First-principles data

FePt3Ni2 (space group P2/m), +1.6% biaxial strain in the (001) plane | EAM (force field) | elastic strain energy: 5.698 meV per atom | mean in-plane stress σ_∥ (positive = tensile): 4.450 GPa